Q: What does r2SCAN meta-GGA give for the Ag<sub>7</sub>Cu<sub>3</sub>(0 1 0) surface (Amm2, no. 38) (4.0 Å thick film)?
A: The density of states within about 0.2 eV of the Fermi level is 0.325 states/eV per atom.

Q: What does r2SCAN+rVV10 give for Ta2Nb2CN (P3m1)?
A: The density of states within about 0.2 eV of the Fermi level is 0.377 states/eV per atom.